Computed values

Crystal & Symmetry & System & Functional & Remark & Result & lab value \\
\hline
ordered InP$_{0.5}$As$_{0.5}$ & P3m1, No. 156 & - & PBEsol & doubtful: the gap is so narrow that the bands may be crossed or inverted & calculated energy gap 0.1 eV & - \\
GeCu$_2$O$_4$ & Fddd, No. 70 & aluminum dopant on a germanium site, site fraction 1/4 & PBEsol & - & a 7.796 Å; b-axis lattice constant 7.797 Å; c lattice constant 10.01 Å; average distance from the impurity site to the 4 nearest atoms 1.790 Å; ΔV/V (per-atom volumes) -0.748 % & - \\
Rh$_2$Ni$_3$Al$_{10}$ & P4/mmm, No. 123 & neutral aluminum vacancy (next to 6 Al and 4 Ni), relative to the pure elements, supercell of 30 atoms & SevenNet-l3i5 (machine-learned potential) & - & ΔE$_f$ 1.3 eV & - \\
Si$_7$C & Amm2, No. 38 & neutral interstitial oxygen atom, 32-atom host supercell & PBE & - & near-Fermi-level density of states (DOS, window half-width ≈ 0.4 eV) 0.099 states/eV per atom & - \\
VWC(100) surface & Pmn2$_1$, No. 31 & 4.4 Å thin film & PET-OMAD-S (machine-learned potential) & - & surface energy σ 3.6 J/m^2 & - \\
Pb$_3$SnS$_4$ & P4/mmm, No. 123 & bismuth dopant on a sulfur site (next to 2 Pb and 4 Sn), x_Bi = 6.25% & r2SCAN & - & a 4.210 Å; c lattice constant 11.98 Å; average distance from the impurity site to the 6 nearest atoms 3.086 Å; ΔV/V (per-atom volumes) 1.299 % & - \\
ordered Ga$_{0.2}$Al$_{0.8}$Sb(100) surface & Imm2, No. 44 & 4.3 Å thin film & r2SCAN & - & calculated direct gap E$_g$,dir 1.694 eV & Ga0.2Al0.8Sb (alloy, F-43m): band gap 1.49 eV (300 K, cast ingot, p-type 8.6e17 to 2.8e18 cm-3, optical) \\
In2AlAs2Sb & Imm2 & (010) surface, 8.7 Å film & LDA & - & VBM depth below vacuum 4.9 eV & - \\
beta-zinc pyrovanadate(110) surface & - & 10.1 Å thin film & PBEsol & - & E$_{vac}$ − E$_{CBM}$ 5.3 eV & - \\
GaAl$_2$PSbAs & P1, No. 1 & - & HSE06 & doubtful: it includes the strain energy of another functional's geometry & energy of mixing ΔE$_{mix}$ (reference states: GaAl$_2$PAs$_2$ and GaAl$_2$PSb$_2$, both in space group Cm) 10.57 meV per atom & - \\
ordered Sn$_{0.5}$Si$_{0.5}$O$_2$ & Fmmm, No. 69 & - & PBEsol & - & calculated energy gap 2.3 eV & - \\
CSi$_3$ & R$\bar{3}$, No. 148 & - & PBEsol & doubtful & near-Fermi-level density of states (DOS, window half-width ≈ 0.4 eV) 0.140 states/eV per atom & - \\
FeCoNi2 & Cm & - & MACE-MPA-0 (machine-learned potential) & - & average volume per atom 11 Å³/atom & - \\
GeBiSbTe4 & - & sheet & PBEsol & - & calculated energy gap 0.8 eV & - \\
ordered AlP$_{0.5}$As$_{0.5}$ & R$\bar{3}$m, No. 166 & neutral aluminum on the phosphorus site, relative to the pure elements, supercell of 52 atoms & LDA & doubtful: it includes the strain energy of another functional's geometry & ΔE$_f$ 1.6 eV & - \\
ordered CdSe$_{0.5}$Te$_{0.5}$(11$\bar{2}$0) surface & P3m1, No. 156 & 4.4 Å thin film & PBE & doubtful: it includes the strain energy of another functional's geometry & surface energy σ 0.2 J/m^2 & - \\
YZrCl$_2$ & R3m, No. 160 & ultrathin sheet, 1 monolayer & r2SCAN+D3(BJ) & - & cleavage energy 0.3 J/m^2 & - \\
Ca$_6$O$_4$SeS & P$\bar{3}$m1, No. 164 & - & PBE+D3(BJ) & - & calculated largest eigenvalue gap in the neighborhood of the Fermi level 1.155 eV; calculated E$_{gap}$ (HOMO-LUMO) 1.155 eV & - \\
TaW$_3$Se$_4$Te$_4$ & P3m1, No. 156 & neutral selenium vacancy (site 3 of 4), 36-atom host supercell & LDA & - & near-Fermi-level density of states (DOS, window half-width ≈ 0.4 eV) 0.370 states/eV per atom & - \\
fluorite-type nickel disilicide & - & germanium dopant on a silicon site, site fraction 1/16 & PET-MAD-S 1.6 (machine-learned potential) & - & substitutional energy 0.5 eV & - \\
Sn (tin) & I4/mmm, No. 139 & - & r2SCAN+rVV10 & - & stiffness matrix element C44 20.63 GPa & - \\
alpha-silver difluoride & - & ultrathin sheet, 1 monolayer & LDA & - & E$_f$ -1.1 eV/atom & - \\
Ge$_3$Si$_3$P$_4$As$_2$ & Cm, No. 8 & ultrathin sheet, 1 monolayer & r2SCAN+D3(BJ) & doubtful: it includes the strain energy of another functional's geometry & E$_f$ 0.0 eV/atom & - \\
Mg$_6$S$_5$Se & P3m1, No. 156 & antimony dopant on a selenium site, site fraction 1/4 & HSEsol & - & calculated largest eigenvalue gap in the neighborhood of the Fermi level 1.452 eV; calculated E$_{gap}$ (HOMO-LUMO) 0.000 eV & - \\